{"compound": "P", "space_group": "P2/m", "experimental value": "P (tetragonal red (red P-IV)): refractive index 2.72 (single crystal, in the basal plane)", "method": "r²SCAN+rVV10 shifted to the HSE06 gap", "refractive index at 589 nm (at 28° from c)": 3.20, "refractive index at 589 nm (at 42° from a)": 3.67, "refractive index at 589 nm (along b)": 3.75}
{"compound": "AgCu2PS4", "space_group": "Pmn21", "method": "r²SCAN shifted to the HSE06 gap", "refractive index at 589 nm (along a)": 2.84, "refractive index at 589 nm (along b)": 2.88, "refractive index at 589 nm (along c)": 2.90}
{"compound": "MgZnSe2", "space_group": "R3m", "method": "r²SCAN+rVV10 shifted to the HSE06 gap", "refractive index at 589 nm (across c)": 2.41, "refractive index at 589 nm (along c)": 2.37}
{"compound": "Tl2CuPdF6", "space_group": "I4/mmm", "method": "r²SCAN shifted to the HSE06 gap", "refractive index at 589 nm (across c)": 2.13, "refractive index at 589 nm (along c)": 2.03}
{"compound": "C13H11CuN3O5S", "space_group": "P1", "method": "r²SCAN+rVV10 shifted to the HSE06 gap", "refractive index at 589 nm (along a)": 1.64, "refractive index at 589 nm (at 7° from b)": 1.84, "refractive index at 589 nm (nearly perpendicular to the ab plane)": 1.93}
{"compound": "KNaGeO3", "space_group": "Pna21", "method": "r²SCAN shifted to the HSE06 gap", "refractive index at 589 nm (along a)": 1.65, "refractive index at 589 nm (along b)": 1.68, "refractive index at 589 nm (along c)": 1.63}
{"compound": "Ba3Y2O5Br2", "space_group": "I4/mmm", "method": "r²SCAN shifted to the HSE06 gap", "refractive index at 589 nm (across c)": 1.93, "refractive index at 589 nm (along c)": 1.94}
{"compound": "Rb2PbCd2Te4", "space_group": "C2/m", "method": "r²SCAN shifted to the HSE06 gap + spin-orbit coupling", "refractive index at 589 nm (at 30° from c)": 3.19, "refractive index at 589 nm (at 10° from a)": 3.28, "refractive index at 589 nm (along b)": 3.39}
{"compound": "barium metatantalate", "space_group": "P-31m", "method": "r²SCAN shifted to the HSE06 gap", "refractive index at 589 nm (across c)": 1.97, "refractive index at 589 nm (along c)": 1.90}
{"compound": "Pb2SCl2", "space_group": "P-3m1", "method": "r²SCAN+rVV10 shifted to the HSE06 gap", "refractive index at 589 nm (across c)": 2.77, "refractive index at 589 nm (along c)": 2.62}
{"compound": "C4H4O4Pb", "space_group": "P21/c", "method": "r²SCAN+rVV10 shifted to the HSE06 gap", "refractive index at 589 nm (at 31° from c)": 1.81, "refractive index at 589 nm (along b)": 1.82, "refractive index at 589 nm (at 47° from a)": 1.89}
{"compound": "Rb3Ag2SrF9", "space_group": "C2/m", "method": "r²SCAN shifted to the HSE06 gap", "refractive index at 589 nm (at 29° from a)": 0.10, "refractive index at 589 nm (along b)": 0.13, "refractive index at 589 nm (at 30° from c)": 2.15}
{"compound": "NaUS3", "space_group": "P21/m", "method": "r²SCAN+rVV10 shifted to the HSE06 gap", "refractive index at 589 nm (at 39° from c)": 2.31, "refractive index at 589 nm (nearly perpendicular to the ac plane)": 2.69, "refractive index at 589 nm (at 49° from a)": 2.74}
{"compound": "W2MoSe4S2", "space_group": "P3m1", "method": "r²SCAN+rVV10 shifted to the HSE06 gap", "refractive index at 589 nm (across c)": 4.66, "refractive index at 589 nm (along c)": 3.16}
{"compound": "Rb2MgCdAs2", "space_group": "P-4m2", "method": "r²SCAN+rVV10 shifted to the HSE06 gap", "refractive index at 589 nm (across c)": 3.11, "refractive index at 589 nm (along c)": 3.07}
{"compound": "Li4NiNbO6", "space_group": "C2", "method": "r²SCAN+U shifted to the HSE06 gap", "refractive index at 589 nm (at 37° from c)": 2.15, "refractive index at 589 nm (along b)": 2.23, "refractive index at 589 nm (at 19° from a)": 2.46}